{"compound": "trigonal Al4GaScN6", "space_group": "P3m1", "system": "O_N (site 2 of 6), substituted fraction x = 1/24", "method": "TPSS", "remark": "doubtful: the moment doesn't fit the electron count, so bands are partly filled on this k-mesh", "net spin moment of the cell [μB]": 0.875, "largest spin moment on one atom [μB]": 0.148}
{"compound": "rhombohedral Ga7P6Sb", "space_group": "R3m", "system": "V_P[0] (site 4 of 6), supercell size: 42 atoms", "method": "SOGGA11", "remark": "doubtful", "net spin moment of the cell [μB]": 0.244, "largest spin moment on one atom [μB]": 0.024}
{"compound": "trigonal VCl3", "space_group": "P-31m", "system": "Vac_Cl[0], supercell size: 24 atoms", "method": "r2SCAN+D3(BJ)", "net spin moment of the cell [μB]": 13, "largest spin moment on one atom [μB]": 1.999}
{"compound": "hexagonal SnCuLa3Se7", "space_group": "P63", "system": "Bi_Se (site 1 of 3), substituted fraction x = 1/14", "method": "PBEsol+U", "net spin moment of the cell [μB]": 1, "largest spin moment on one atom [μB]": 0.241}
{"compound": "Ba6Ni5O15", "space_group": "R32", "system": "Se substituting for Ni (site 2 of 3), 1 in 5", "method": "PBEsol+SOC", "net spin moment of the cell [μB]": 3.993, "largest spin moment on one atom [μB]": 1.435, "largest orbital moment on one atom, in size [μB]": 0.114}
{"compound": "Hg4SSe3", "space_group": "Pmn21", "system": "P substituting for Se (site 2 of 2), 1 in 12", "method": "DFT-LDA", "remark": "doubtful", "net spin moment of the cell [μB]": 0.138, "largest spin moment on one atom [μB]": 0.026}
{"compound": "tetragonal MnTe", "space_group": "I-4m2", "system": "Sb_Te, substituted fraction x = 1/16", "method": "r²SCAN", "remark": "doubtful: the cells may be in different spin or electronic states, so their differences needn't come from the stated change", "net spin moment of the cell [μB]": 0.000}
{"compound": "cubic Mg2Ge", "system": "Zr_Mg, substituted fraction x = 1/16", "method": "GGA-PBEsol", "remark": "doubtful: the moment doesn't fit the electron count, so bands are partly filled on this k-mesh", "net spin moment of the cell [μB]": 1.484, "largest spin moment on one atom [μB]": 0.388}